DFT results

scalar-relativistic CCSD(T) predicts that the zinc–iodine neutral-atom pair in isolation (lowest electronic state found, classical scattering by the repulsive part of the potential, by centre-of-mass energy) (remark: not checked against measurements) has a momentum-transfer cross section (at 100 eV) of 4.50 Å² and a momentum-transfer cross section (at 300 eV) of 2.88 Å². scalar-relativistic LDA gives the helium–selenium neutral-atom pair in isolation (lowest electronic state found, classical scattering by the repulsive part of the potential, by centre-of-mass energy) (remark: not checked against measurements) a momentum-transfer cross section (at 100 eV) of 1.35 Å², a momentum-transfer cross section (at 300 eV) of 0.673 Å², a momentum-transfer cross section (at 1000 eV) of 0.252 Å² and a momentum-transfer cross section (at 3000 eV) of 0.0912 Å². scalar-relativistic Hartree-Fock predicts that the carbon–selenium neutral-atom pair in isolation (lowest electronic state found, classical scattering by the repulsive part of the potential, by centre-of-mass energy) (remark: not checked against measurements) has a momentum-transfer cross section (at 100 eV) of 2.42 Å², a momentum-transfer cross section (at 300 eV) of 1.32 Å², a momentum-transfer cross section (at 1000 eV) of 0.595 Å² and a momentum-transfer cross section (at 3000 eV) of 0.251 Å².